* Sr2MgNiIn6(10-10) surface (P-3m1, trigonal), slab thickness = 17.9 Å: SevenNet-0 (machine-learned potential) surface energy σ 0.37 J m-2
* Sc2Rh4Pt2B (I4/mmm), C substituting for B, 1 in 4: r²SCAN lattice parameter a 5.691 angstrom, c-axis length 7.958 angstrom, average distance from the dopant site to its 6 nearest neighbors 2.037 angstrom, change in average atomic volume -0.183 %